Within r2SCAN with HSE06 band edges, a Mg_Zn center in Mg2CdZnO4 (I-42m, tetragonal) (at the chemical potential limit most favorable to the defect) is found to have a formation energy with Fermi level at valence band top (charge 0) of 0.18 eV.

Within r2SCAN with HSE06 band edges, a Ti_i center in TiGe2O6 (C2/c, monoclinic) (at the chemical potential limit most favorable to the defect) (remark: further charges may be stable) is found to have a formation energy with Fermi level at valence band top (charge +4) of -10.07 eV, a formation energy with Fermi level at valence band top (charge +3) of -7.97 eV and a formation energy with Fermi level at valence band top (charge +2) of -4.25 eV.

A Vac_Si center in MgSiAsP (I212121, orthorhombic) was studied in r2SCAN with HSE06 band edges (remark: further charges may be stable), where its unpaired electrons (charge +2) equals 0.00, its unpaired electrons (charge +1) equals 1, its unpaired electrons (charge 0) equals 0.00, its unpaired electrons (charge -2) equals 0.00 and its unpaired electrons (charge -3) equals 1.

MgTi3V5O16 (P1, triclinic) was studied in r²SCAN, where its nearest neighbours (V–O) equals 1.77 Å, its nearest neighbours (Ti–O) equals 1.82 Å and its nearest neighbours (Mg–O) equals 1.95 Å.

Within r²SCAN, the (110) surface of Ca2PtO4 (Pbam, orthorhombic) (top layer Ca, then O) is found to have an outer atoms move out from slab middle (Ca) of -0.28 Å.

The (001) surface of Cu2HgSnSe3S (Cm) (ending in half a plane of Cu over SeS and, on the other side, ending in half a plane of Cu over 2 Se) was studied in r²SCAN, where its mean surface energy equals 0.29 J/m² and its mean tensile surface stress averaged over directions equals 0.0 N/m.

Within r²SCAN, the (100) surface of Y2Pt (Pnma) (ending in half a plane of Y over Y) is found to have a work function of 2.75 eV.

Within r²SCAN, Cu at infinite dilution in NiAs-type AuSn (remark: it replaces Au) is found to have a heat of solution at saturation of 0.11 eV and a change of volume of -9.0 Å³ per solute atom.

The (11-1) surface of AgBS2 (C2/c, monoclinic) (top layer S, then Ag) was studied in r2SCAN+rVV10, where its outer atoms move out from slab middle (S) equals -0.02 Å.

Within r²SCAN, the (20-1) surface of Cu6Zn3Sn3Se4S8 (Cm) (ending in Zn3Sn3S6 over Cu6Se4S2 and, on the other side, ending in Cu6Se4S2 over Zn3Sn3S6) is found to have a mean surface energy of 0.49 J/m² and a mean tensile surface stress averaged over directions of 0.8 N/m.

The Mg_Si-Ge_Si complex in 4H-SiC was studied in r²SCAN, where its lowest energy found relative to the nearest pair (charge -2, 4.36 Å apart) equals -0.11 eV.

Within HSE06, Cd on Ga's site next to a vacancy of Ga in wurtzite GaN (P63mc) (remark: Cd_Ga–v_Ga(-4) may not be converged; Cd_Ga–v_Ga can rearrange into a lower defect) is found to have a net spin moment (charge -4) of 0 μB.

Within r2SCAN+rVV10, As2Te3 (R-3m, rhombohedral) is found to have an exfoliation energy of 22.1 meV/Å², an exfoliation energy of 63 meV/atom and a layer ionisation energy of 5.00 eV.

Within r2SCAN+U, the (001) surface of Y2MgVO6 (P21/c, monoclinic) (top layer 1.5 O (out of 2 O), then MgV, from the bulk band edges) is found to have an ionization potential of 4.75 eV.

Within r²SCAN, the (0001) surface of ε-Fe2N (top layer a half layer of N, then 3 Fe) is found to have a surface energy of 1.55 J/m2.

Pb3(BO3)2 (C2/m) was studied in r2SCAN+rVV10, where its layer electron affinity equals 1.98 eV, its layer thickness between outermost nuclei equals 6.85 Å, its layer spacing in the crystal equals 9.59 Å and its shortest contact between layers equals 2.93 Å.

The H_i-Mg_Si complex in quartz (SiO2) (P3221, trigonal) was studied in PBE0, where its binding energy (positive if they attract) (Mg_Si(-1) + H_i(+1) → Mg_Si–H_i(0)) equals 2.41 eV and its binding energy (positive if they attract) (Mg_Si(-2) + H_i(+1) → Mg_Si–H_i(-1)) equals 3.50 eV.

The (110) surface of MgGa2SiN4 (I-42m, tetragonal) (top layer MgSiN2, then N, from the bulk band edges) was studied in HSE06, where its electron affinity equals 1.99 eV.

Within r²SCAN, a Vac_Ba^0 center in Ba2Mo3As3 (P-6m2, hexagonal) (1a position, fractional coordinates 0, 0, 0, barium-rich environment) is found to have a unrelaxed formation energy of 2.80 eV and a change of net moment of 0.0 μB.

A neutral O vacancy in LaAlO3 (I4/mcm) (site 8h at 0.23 0.72 0, O-rich) was studied in r²SCAN, where its unrelaxed formation energy equals 6.74 eV and its change of net moment equals 0.0 μB.

Within HSE06, a Te_As center in Sr3Si2As4 (C2/c, monoclinic) (8f (0.24, 0.43, 0.25)) is found to have a transition level above valence band (+1/0) of 1.47 eV and a transition level below conduction band (+1/0) of 0.03 eV.

Within HSE06, a C_O center in cassiterite (SnO2) (remark: C_O(+4) may not be converged; the host may rearrange around C_O(+4)) is found to have a metastable transition level above valence band (+5/+4) of 0.94 eV, a metastable transition level below conduction band (+5/+4) of 1.90 eV, a metastable transition level above valence band (+4/+3) of 2.09 eV and a metastable transition level below conduction band (+4/+3) of 0.75 eV.

The (010) surface of CoC4N2H4Cl2 (Cmmm) (ending in 2 H over Cl) was studied in r2SCAN+rVV10, where its moment within spheres of topmost atoms (Co) equals 2.55 μB.

A H_i center in Ba2HfSe2S2 (I4/mmm, tetragonal) was studied in r2SCAN+rVV10 with HSE06 band edges, where its transition level above valence band (+1/0) equals 1.40 eV and its transition level below conduction band (+1/0) equals 0.01 eV.

The (111) surface of antifluorite Mg2C (top layer Mg, then C) was studied in r²SCAN, where its tensile surface stress averaged over directions equals 2.9 N/m.

A N_S center in Zn4Se3S (P-43m, cubic) was studied in r2SCAN with HSE06 band edges, where its transition level above valence band (0/-1) equals 0.12 eV and its transition level below conduction band (0/-1) equals 2.46 eV.

A Si_Al center in InAlSb2 (I-42d, tetragonal) was studied in DD-RSH-CAM, where its transition level above valence band (+1/0) equals 1.42 eV and its transition level below conduction band (+1/0) equals 0.00 eV.

The (01-1) surface of Rh3Ga5 (P-1) (ending in half a plane of Ga over 2 Ga and Rh) was studied in r²SCAN, where its surface energy equals 1.43 J/m2.

The (001) surface of Ca2NiSn6 (Amm2, orthorhombic) (top layer 2 Sn, then 2 Sn and Ni) was studied in r²SCAN, where its work function equals 4.46 eV.

The (10-10) surface of Zr6CuBi2 (P-62m) (ending in Zr over Bi) was studied in r²SCAN, where its outer atoms move out from slab middle (Zr) equals -0.38 Å.

Within r2SCAN+U, the (001) surface of Ba3Fe2O6 (I4/mmm) (ending in O over Ba, from the bulk band edges) is found to have an ionization potential of 3.76 eV.

Zr on Y's site in YSbSe3 (P21/m) (in the growth that favours it most) was studied in r2SCAN+rVV10 with HSE06 band edges (remark: further charges may be stable), where its formation energy with Fermi level at valence band top (charge +1) equals -0.28 eV.